First-principles data

scheelite-type ZrSiO4, neutral Zr vacancy defect, 24-atom cell, from the pure elements; r²SCAN; energy of formation 18.03 eV
orthorhombic zirconium titanium nitride ZrTiN(100) in Pmn21, 6.4 Å film; GGA-PBE; mean nearest-neighbour (NN) spacing 2.045 Å; film thickness measured between the outermost atomic centers 4.717 Å; shortest interatomic distance d_min 1.919 Å
tetragonal hafnium cobalt nickel silicide HfCoNiSi2(100) in I-4m2, 3.7 Å film; GGA-PBE; mean nearest-neighbour (NN) spacing 2.258 Å; film thickness measured between the outermost atomic centers 3.042 Å; shortest interatomic distance d_min 2.208 Å
L12 Al3Ce(111), 5.0 Å film; PET-OMat-S (machine-learned potential); surface energy γ 0.93 J m-2
monoclinic GaAlInSc3N6 in Cm; BLYP (remark: doubtful); hole effective mass (harmonic mean over directions) 0.709 mₑ
monoclinic Ga4Te2SeS in Cm; rVV10; calculated bandgap energy 0.34 eV
monoclinic Mo2SeS3 in Cm, 2D sheet, 1 layer; PBE+D3(BJ) (remark: doubtful); ionization potential 5.50 eV
Fe-Rh compound FeRh, (110)-cut slab, about 8 Å thick, with Mg for the outermost Fe; r²SCAN; work function Φ 4.20 eV
InGa2Al2P5 in Imm2, (100) surface, 5.8 Å film; DFT-LDA; E_vac − E_CBM 5.35 eV
antifluorite Li2S(110) in Fm-3m, 6.1 Å film; PET-OMAD-S (machine-learned potential); surface energy γ 0.58 J m-2
tetragonal barium magnesium lead antimonide Ba2Mg4PbSb3 in P-4m2; GGA-PBEsol; cell volume per atom 29.5 A^3/atom
titanium niobium oxide TiNbO4, (100)-cut slab, about 13 Å thick ({110} on the underlying tetragonal axes), with S for the outermost O; GGA-PBEsol; magnetic moment 0.04 μB/atom
monoclinic tantalum niobium nitride TaNb2N3(010) in Cm, 4.4 Å film; r²SCAN; electronic density of states near the Fermi level (within about 0.2 eV) 0.794 states/eV per atom
Li2TaNbO6 in R-3; GGA-PBEsol; calculated widest band gap in the vicinity of the Fermi level 2.832 eV; calculated highest occupied to lowest unoccupied eigenvalue gap 2.832 eV
rhombohedral PtCs2Cl3I3(11-20) in R3m, 4.0 Å film; GGA-PBEsol; E_vac − E_CBM 4.14 eV
cubic Ba(111) in Fm-3m, 10.7 Å film; MS2 (remark: doubtful); electronic density of states near the Fermi level (within about 0.2 eV) 2.060 states/eV per atom
tetragonal BiGaSr3Ba3O2 in P-4m2, neutral Sr vacancy defect (12-fold site), 30-atom cell; GGA-PBE; electronic density of states near the Fermi level (within about 0.4 eV) 0.363 states/eV per atom
triclinic zinc indium aluminum oxide Zn2InAl3O8 in P1, neutral O vacancy defect (site 8 of 8), 28-atom cell; GGA-PBE; average nearest-neighbor outward relaxation at the defect site -0.109 Å; maximum host-atom displacement 0.289 Å
TaWS3Se in P3m1, P substituting for S (site 1 of 3), 16.7% P; r²SCAN+D3(BJ); a-axis lattice constant 3.289 Å; c 12.42 Å; average distance from the dopant site to its 3 nearest neighbors 2.440 Å; volume change per atom 0.535 %
6R-CaSi2 in R-3m, La replacing Ca, 1 in 8; SCAN (remark: doubtful: it includes the strain energy of another functional's geometry); substitutional energy -0.27 eV
rhombohedral AlGa3P3As in R3m, neutral P vacancy defect (site 3 of 3), 32-atom cell; GGA-PBEsol; average nearest-neighbor outward relaxation at the defect site -0.150 Å; maximum host-atom displacement 0.466 Å
cubic thallium arsenide TlAs in F-43m; MACE-MPA-0 (machine-learned potential); ΔHf 0.13 eV per atom
Suzuki-type MgLi6Cl8, neutral Cl vacancy defect (6-fold site), 30-atom cell; r²SCAN; total magnetic moment per cell 1 Bohr magnetons; maximum local spin moment 0.014 Bohr magnetons
rhombohedral WSSe in R3m, 2D sheet, 2 layers; PBE+D3(BJ); energy of cleavage 0.63 J m-2